DFT results

DFT-r2SCAN predicts that TiLi4S4 (space group I-42m, No. 121) has a volume of 20.5 Å³ per atom.

DFT-r2SCAN predicts that V2ZrO7 (space group R-3, No. 148) has a volume of 19.4 Å³ per atom.